Calculated properties

crystal; symmetry; system; theory; remark; result
tetragonal Pb₃SnSeTe₃; P4/mmm, No. 123; (001) plane strained biaxially by +3%; GFN1-xTB (tight binding); -; lowest optical phonon at the zone centre (negative if imaginary) -116.7 cm⁻¹
tetragonal TaRhAu₂; P4/mmm, No. 123; -; PET-OMAD-S (machine-learned potential); doubtful: it relaxed to a cell whose proportions differ from the given one's by over 8%; lowest optical phonon at the zone centre (negative if imaginary) 72.60 cm⁻¹
monoclinic Mg₆TeS₅; Cm, No. 8; -; PET-OMat-S+D3(BJ) (machine-learned potential); -; lowest optical phonon at the zone centre (negative if imaginary) 82.90 cm⁻¹
cubic BNbO₄; F4̄3m, No. 216; -; DFT (r2SCAN); -; "lowest optical phonon at the zone centre (negative if imaginary) -30.42 cm⁻¹; mean electronic relative permittivity 2.697; long-wavelength refractive index (mean over directions) 1.642; birefringence (extraordinary less ordinary index) 0.000"